First-principles data

Calculations on the reaction [C6H6N]* + TiBr4 → Br* + [C6H6N]TiBr3 at a full inhibitor layer of aniline (bound by aniline → C6H6N* + ½ H2; 4.5 per nm²) on TiN(100) (clean surface) (1.78 nm² cell, gas at 10 Pa) with transition-state theory on rev-vdW-DF2//r2SCAN+rVV10 (remark: not checked against measurements; other bonds change too; with estimated vibrations) yield a log10 of the backward rate constant (s⁻¹) at 400 °C of 2.8.
With transition-state theory on optB88-vdW//r2SCAN+rVV10, we obtain for the reaction HfCl4 → HfCl3* + Cl* at a full inhibitor layer of butyltrihydroxysilane (bound by Si(nBu)(OH)3 → SiC4H11O3* + ½ H2; 5.4 per nm²) on Cu(111) (clean surface) (1.48 nm² cell, gas at 10 Pa) (remark: not checked against measurements; from a constrained structure, not a true saddle; includes a rearrangement of the surface; other bonds change too; the reference layer relaxed to a lower form; the top may be a constrained point on the way into the layer; with estimated vibrations) a log10 of the backward rate constant (s⁻¹) at 250 °C of 2.8.
With transition-state theory on rev-vdW-DF2//r2SCAN+rVV10, we obtain for the reaction TiBr4 → TiBr3* + Br* at a full inhibitor layer of (dimethylamino)trimethylsilane (bound by SiMe3(NMe2) → SiC5H14N* + ½ H2; 1.9 per nm²) on Ru(0001) (clean surface) (1.57 nm² cell, gas at 10 Pa) (remark: not checked against measurements; from a constrained structure, not a true saddle; the inhibitors move aside, over an unknown barrier; the top may be a constrained point on the way into the layer; with estimated vibrations) a log10 of the backward rate constant (s⁻¹) at 400 °C of -2.1.